PBEsol predicts that Li2PbGeTeS2Se (Cm) (remark: doubtful: the cell and its end members may not have kept one structure) has a formation energy referenced to the Cm phases of Li2PbGeS3Se and Li2PbGeTe3Se of 12.12 meV/atom. rVV10 predicts that Li2PbGeTe2SSe (Cm) (remark: doubtful: it includes the strain energy of another functional's geometry) has a formation energy referenced to the Cm phases of Li2PbGeS3Se and Li2PbGeTe3Se of 13.04 meV/atom.